{"formula": "a-La0.8Ti0.2O1.6/GaN", "xc": "r2SCAN with hybrid band edges", "remark": "a learned potential made the glass; this method failed a lab check: barrier for electrons", "conduction band offset (barrier for electrons) [eV]": 1.83}
{"formula": "Cu (100) (Fm-3m)/ZnSe (100) (F-43m) Schottky contact", "xc": "r2SCAN+rVV10 with HSE06 band edges", "remark": "this method failed a lab check: a barrier's change between two metals on one substrate", "n-SBH [eV]": 1.45, "p-SBH [eV]": 0.895, "observed": "Cu on ZnSe: Schottky barrier for electrons 1.1 eV (300 K, n-type; average where reported values spread)"}
{"formula": "ScB2 (10-11) (P6/mmm)/GaAsO4 (01-12) (P3_121) Schottky contact", "xc": "r2SCAN+rVV10 with HSE06 band edges", "remark": "this method failed a lab check: a barrier's change between two metals on one substrate", "n-SBH [eV]": 0.923, "p-SBH [eV]": 4.39}
{"formula": "rutile-type TiO2 (101) covered by Ir (111)", "xc": "r2SCAN+rVV10 with HSE06 band edges", "n-SBH [eV]": 0.955}